Calculated properties

Task: estimate the RPBE//rev-vdW-DF2 result for the reaction CF* → C* + F* on Ru(0001) precovered with 5.9 I per nm² (1.02 nm² cell) (remark: not checked against measurements).
Answer: energy of reaction with all species adsorbed separately -0.06 eV

Q: What does PBE0-D3(BJ) on r²SCAN+rVV10 geometries give for the reaction Si-O + CH3OH → Si-OCH3 + H-O of one molecule with one Si-O bond in vitreous La2Si2O7 (lowest obtained in a survey of bonds of the same type) (remark: the same calculation in r2SCAN+rVV10 missed its lab check on reaction energies; a learned potential made the glass; the search is unsure in glasses with a metal; includes a lasting rearrangement of the glass)?
A: The E(product) − E(empty glass) − E(free molecule) is -0.75 eV.

Q: What does RPBE//rev-vdW-DF2 give for the reaction CH3CH2C* → CH3CHC* + H* on Ir(100) (remark: not checked against measurements)?
A: The energy of reaction with all species adsorbed separately is 0.12 eV.

Q: What does rev-vdW-DF2 give for the dissociation of Si3H8* into SiH3SiH2SiH2* and H* on the Si-terminated HfSi(210) surface (lattice parameters b < c < a) (remark: not checked against measurements; an adsorbate has partly split)?
A: The energy of reaction with all species adsorbed separately is -0.25 eV.

Q: What does rev-vdW-DF2//r²SCAN+rVV10 give for the etch step (*Si)2(*SiH)SiF + F(g) → (*Si)(*SiH)SiF2 + *Si• (F• breaking the Si-Si back bond) on (2×1)-reconstructed Si(100) carrying one H on every dimer atom (1.18 nm^2 surface supercell) (remark: not checked against measurements)?
A: The reaction energy referenced to the separated reactants is -3.86 eV.

Q: What does rev-vdW-DF2 give for the reaction TiCpCl* → Ti(Cp)* + Cl* on Si/Ti-terminated C54-TiSi2(131) (axes a < b < c) (remark: this method puts whole depositions too far uphill)?
A: The energy of reaction with all species adsorbed separately is 0.80 eV.

Task: estimate the RPBE//rev-vdW-DF2 result for cleavage of adsorbed cyclo[CH(SiI3)CHCHCHCH] into adsorbed cyclopentadienyl and adsorbed SiI3 on the mixed Co/Si-terminated CoSi2(110) surface (remark: not checked against measurements).
Answer: energy of reaction with all species adsorbed separately -0.88 eV

Q: What does rev-vdW-DF2//r²SCAN+rVV10 give for the reaction C2H5* + H* → C2H6(g) (recombinative desorption) at two top atoms that face each other across a trough (In-C2H5 and P-H) on InP (110) surface, otherwise clean (periodic surface cell, 1.47 nm²) (remark: not checked against measurements)?
A: The reaction energy ΔE_r to the isolated products is -0.51 eV, the reaction energy to the adsorbed products, before desorption is -0.73 eV and the ΔE_des of the gaseous product is 0.23 eV.